Calculated properties

CaHfPb2O6 in F-43m; GGA-PBEsol; calculated VBM–CBM gap 2.7 eV
alpha-BaZrP2O8; r2SCAN0; calculated VBM–CBM gap 7.3 eV